Calculated properties

Formula, Symmetry, Case, Method, Remark, Result
Rh2Cr, "P-62m, hexagonal", -, MACE-MPA-0 (machine-learned potential), without LO-TO splitting, highest optical phonon frequency at Γ 270 cm-1
Cu2SiTe3(100) surface, "Imm2, orthorhombic", 4.2 Å thick film, r2SCAN+SOC, doubtful: it includes the strain energy of another functional's geometry, surface energy per unit area 0.30 J/m²
double perovskite NiMnIn2O6(010) surface, -, 8.0 Å thick film, r²SCAN, -, net spin moment 0.50 μ_B/atom
Bi2Mn2Ba(101) surface, "I4/mmm, tetragonal", 4.3 Å thick film, HSEsol, not the ground state; doubtful: it includes the strain energy of another functional's geometry, surface energy per unit area 0.61 J/m²
BaAuO2, P63/mmc, -, WC, "doubtful: a missing or small moment may come from starting with too little spin, or none", electronic density of states near the Fermi level (within about 0.2 eV) 1.519 states/eV per atom
InZnLa, "P31m, trigonal", "Al at the Zn position (next to 3 In and 6 La), 1 out of 9", vdW-DF3-opt1, -, electronic density of states near the Fermi level (within about 0.4 eV) 0.690 states/eV per atom
Pt2YCa(110) surface, "Fm-3m, cubic", 7.3 Å thick film, HSE06, doubtful: it includes the strain energy of another functional's geometry, surface energy per unit area 0.95 J/m²
VCr2Rh5, I4/mmm, -, r²SCAN, doubtful, electronic density of states near the Fermi level (within about 0.4 eV) 0.950 states/eV per atom; spin polarization near the Fermi level 3.22 %; highest spin moment of any atom 2.470 μB
SnNbHfS6, "P312, trigonal", "ultrathin sheet, 1 ML", r2SCAN+D3(BJ), -, cleaving energy 0.34 J/m²
Al6Mn, "Cmcm, orthorhombic", "Li at the Al position (site 1 of 3), 1 out of 24", HSEsol, -, electronic density of states near the Fermi level (within about 0.4 eV) 0.228 states/eV per atom
Nb4WC2N3, P3m1, "F substituting for C (site 1 of 2), 1 in 8", r2SCAN+rVV10, -, substitutional energy -2.41 eV
VInSe2, "P-6m2, hexagonal", -, r2SCAN+SOC, -, electronic density of states near the Fermi level (within about 0.4 eV) 0.557 states/eV per atom
MgB2C2, Pnnm, "(001) surface, 9.7 Å film", HSE06, -, E_vac − E_CBM 3.34 eV
RhAgF4, "P21/c, monoclinic", "neutral Rh-site vacancy, 24 atoms/cell", r²SCAN, -, average outward displacement of the defect's nearest neighbors 0.440 angstrom; largest displacement magnitude among host-lattice atoms 0.636 angstrom
GeAs2Te4, "R-3m, rhombohedral", "Fe at the Ge position, doped with 14.3% iron", HSE06, -, total magnetic moment per cell 4 μB; highest spin moment of any atom 3.519 μB
Ta3Ru, Fm-3m, "neutral Ta-on-Ru antisite, 32-atom cell, Ru-rich", PBEsol, -, E_f 0.80 eV
Au2Cs4AsSb, "Amm2, orthorhombic", "neutral As on the Sb site, 32 atoms/cell", HSE06, -, average outward displacement of the defect's nearest neighbors -0.276 angstrom; largest displacement magnitude among host-lattice atoms 0.278 angstrom
PdCo3Fe4, "I4/mmm, tetragonal", -, HSE06, -, electronic density of states near the Fermi level (within about 0.2 eV) 0.245 states/eV per atom; spin polarization near the Fermi level -16.93 %; highest spin moment of any atom 3.336 μB
GaAl4P2Sb3, Cm, -, rev-vdW-DF2, doubtful: it includes the strain energy of another functional's geometry, E_f -0.30 eV per atom
ordered Sr2.5Ca0.5Sn5, "Amm2, orthorhombic", -, SevenNet-0 (machine-learned potential), -, "G_VRH 7.52 GPa; VRH Young's modulus 20.71 GPa; highest Γ-point phonon frequency of the simulation cell 130.4 cm-1; energy relative to the composition-weighted average of Sr3Sn5 and Ca3Sn5 in their Cmcm forms 2.101 meV per atom; polycrystalline Poisson's ratio ν (Hill average) 0.377; speed of sound (longitudinal, polycrystalline) 2.637 km s⁻¹"
ordered GaTe0.25Se0.75, "Pmn21, orthorhombic", -, r2SCAN+rVV10, -, calculated widest band gap in the vicinity of the Fermi level 1.115 eV; calculated ε(lowest unoccupied) − ε(highest occupied) 1.115 eV
cubic BAs, F-43m, "Mn substituting for B, 1 in 27", PBEsol+U, -, total magnetic moment per cell 4 μB; highest spin moment of any atom 3.968 μB
Cd3Zn3Ba5, "P-6m2, hexagonal", -, LDA, -, electronic density of states near the Fermi level (within about 0.4 eV) 0.880 states/eV per atom
Cr5S8, "C2/m, monoclinic", "Se at the S position (site 2 of 3), 1 out of 16", r2SCAN+rVV10, not the ground state; doubtful: it includes the strain energy of another functional's geometry, substitutional energy 0.43 eV